amorphous In-Zn oxide (In:Zn = 1:3), 18 In atoms, defect-free, quenched sample 3
functional: r2SCAN with semicore states
remark: such values missed their lab check, which had only other elements; a learned potential made the glass
mean absolute ¹¹⁵In NQCC (C_Q) over all In nuclei: 202 MHz
magnitude of the ¹¹⁵In quadrupole coupling constant C_Q averaged over the 10 atoms with 5 O nearest neighbors: 200 MHz
magnitude of the ¹¹⁵In quadrupole coupling constant C_Q averaged over the 8 atoms with 6 O nearest neighbors: 204 MHz

amorphous indium gallium zinc oxide with an atomic ratio of In:Ga:Zn = 1:1:4, 12 In atoms, quenched, defect-free, sample ID 1
functional: LAK on r2SCAN geometries
remark: such values missed their lab check, which had only other elements; a learned potential made the glass
mean absolute ¹¹⁵In NQCC (C_Q) over all In nuclei: 193 MHz
magnitude of the ¹¹⁵In quadrupole coupling constant C_Q averaged over the 9 atoms with 5 O nearest neighbors: 200 MHz

amorphous form of InGaZnO4, 24 In atoms, quenched, defect-free, sample ID 3
functional: r2SCAN with semicore states
remark: such values missed their lab check, which had only other elements; a learned potential made the glass
mean absolute ¹¹⁵In NQCC (C_Q) over all In nuclei: 219 MHz
magnitude of the ¹¹⁵In quadrupole coupling constant C_Q averaged over the 12 atoms with 5 O nearest neighbors: 215 MHz
magnitude of the ¹¹⁵In quadrupole coupling constant C_Q averaged over the 12 atoms with 6 O nearest neighbors: 222 MHz